Formula	Symmetry	Theory	Energy of formation [eV/atom]
cubic CoFeHfSn	F-43m	r²SCAN	-0.23
orthorhombic MoRb2Se4	Pnma	r2SCAN+rVV10	-0.98
hexagonal Rh3Sc7	P63mc	r²SCAN	-0.64
rhombohedral Br8Rb6Sr	R-3	r2SCAN+rVV10	-2.06
HfZrPt2Sn2	Pm	r²SCAN	-1.12
KHg2VBr8	P-1	r2SCAN+rVV10	-0.96
tetragonal Ag5Zn	P4/mmm	r²SCAN	-0.01
tetragonal Co4Si	I4/m	r²SCAN	-0.11
monoclinic AuBr3Cs6F2	C2/m	r2SCAN+rVV10	-1.97
hexagonal Co3GeZr2	P63/mmc	r²SCAN	-0.37
tetragonal CuNi2Rh	I4/mmm	r²SCAN	0.04
ScHf2Ru3	P4/mmm	r²SCAN	-0.81